Simulation summary

- Ba1 C2 N4 Zn1(001) surface in Pbca, no. 61, top layer N, then C, from the bulk band edges: HSE06 E_vac − E_VBM 6.7 eV
- Ba4P2O in I4/mmm, (112) surface, ending in half a plane of O over P, from the bulk band edges: HSE06 E_vac − E_VBM 3.3 eV
- Bi2 O6 Te1(110) surface in Cmce, no. 64, top layer O, then Bi, from the bulk band edges: r²SCAN E_vac − E_VBM 7.1 eV
- Al1 Ga2 O6 V1(001) surface in C2/c, no. 15, top layer O, then 2 O, from the bulk band edges: r2SCAN+U E_vac − E_VBM 6.0 eV
- SnTa2O6 in C2/c, (001) surface, ending in O over O and O, from the bulk band edges: HSE06 E_vac − E_VBM 7.0 eV
- cupric molybdate-III(111) surface, top layer 2 O, then O, from the bulk band edges: HSE06 E_vac − E_VBM 8.0 eV
- Co1 O6 Sr3 Zn1(001) surface in C2/c, no. 15, top layer O, then Sr, from the bulk band edges: r2SCAN+U E_vac − E_VBM 4.8 eV
- Ba5 Sb3(10-11) surface in P63/mcm, no. 193, top layer a half-occupied layer of Ba, then Sb, Ba, BaSb, Ba, Sb, 2 Ba and Sb, from the bulk band edges: HSE06 E_vac − E_VBM 2.8 eV
- Ag1 F5 Ni1(100) surface in C2/c, no. 15, top layer F, then F and AgNiF, from the bulk band edges: HSE06 E_vac − E_VBM 9.0 eV
- Cu2 Ga1 In1 Se2 Te2(11-1) surface in C2, no. 5, top layer Cu, then Te, from the bulk band edges: HSE06 E_vac − E_VBM 5.2 eV
- As2 Ge1 K2(130) surface in Ibam, no. 72, top layer K, then As and As, from the bulk band edges: r2SCAN+rVV10 E_vac − E_VBM 2.6 eV
- SrB4O7 in Pmn21, (100) surface, ending in half a plane of SrO over B, from the bulk band edges: r²SCAN E_vac − E_VBM 5.3 eV
- Cd2 Te3 Zn1(010) surface in Cc, no. 9, top layer CdZnTe2, then Te, from the bulk band edges: HSE06 E_vac − E_VBM 5.7 eV
- As1 In3 S1 Se2(010) surface in Pmn21, no. 31, top layer In, then Se, from the bulk band edges: r2SCAN+rVV10 E_vac − E_VBM 6.0 eV
- C8H8CoN4O2S2(001) surface in P21/c, no. 14, top layer HO, then H, from the bulk band edges: HSE06 E_vac − E_VBM 6.6 eV
- beta-iron(II) sulphate(110) surface, top layer O, then O, from the bulk band edges: r2SCAN+U E_vac − E_VBM 7.1 eV